[PBEsol] rhombohedral calcium ruthenium lead oxide (CaRuPb2O6) (No. 148): elastic constant C13 = 68.79 GPa, elastic constant C33 = 150.5 GPa, elastic constant C44 = 42.69 GPa, largest spin moment on one atom = 0.823 μB, Poisson's ratio (Hill average) = 0.325, longitudinal speed of sound in a polycrystal = 4.470 km/s
[PET-MAD-S 1.6+D3(BJ) (machine-learned potential)] LiCuInAlTe4 (I-4): elastic constant C44 = 21.81 GPa, highest zone-centre vibration of the computed cell = 379.6 cm⁻¹, energy of mixing from Cu2InAlTe4 and Li2InAlTe4 in the I-4 structure = 6.523 meV/atom, Poisson's ratio (Hill average) = 0.318, longitudinal speed of sound in a polycrystal = 3.462 km/s, transverse speed of sound in a polycrystal = 1.790 km/s